Computed values

When cubic CuAlCr4S8 in F-43m (+0.75% isotropic strain within the (001) plane) is calculated with GGA-PBE, the wavenumber of the lowest-lying optical phonon at the Brillouin zone centre (negative if imaginary) is 117.6 cm-1.
When GaAlP2 in P3m1 is calculated with PET-OMat-S (machine-learned potential), the wavenumber of the lowest-lying optical phonon at the Brillouin zone centre (negative if imaginary) is 88.96 cm-1.
We ran SevenNet-0 (machine-learned potential) on monoclinic Ag3Au3Sn2 in Pm and found that its wavenumber of the lowest-lying optical phonon at the Brillouin zone centre (negative if imaginary) is 22.17 cm-1.
We ran r²SCAN on cristobalite-type boron phosphate in I-4 ((001) biaxial strain, ε∥ = +2.25%, ε⊥ = 0) and found that its wavenumber of the lowest-lying optical phonon at the Brillouin zone centre (negative if imaginary) is 219.5 cm-1.
When orthorhombic GaTa in Cmmm (uniaxial strain ε = -3% along [010]) is calculated with MACE-MPA-0 (machine-learned potential), the wavenumber of the lowest-lying optical phonon at the Brillouin zone centre (negative if imaginary) is 72.70 cm-1.
We ran PET-OMat-S (machine-learned potential) on hexagonal ordered MnSe0.5Te0.5 in P-6m2 and found that its wavenumber of the lowest-lying optical phonon at the Brillouin zone centre (negative if imaginary) is 109.2 cm-1.
We ran PBE+D3(BJ) on rhombohedral antimony(III) telluride in R-3m (uniaxial strain ε = -1.5% along [11-20]) and found that its wavenumber of the lowest-lying optical phonon at the Brillouin zone centre (negative if imaginary) is 51.86 cm-1.
When orthorhombic ordered Mg0.25Zn0.75O in Pmm2 (-1% isotropic strain within the (001) plane) is calculated with GGA-PBEsol, the wavenumber of the lowest-lying optical phonon at the Brillouin zone centre (negative if imaginary) is 86.87 cm-1.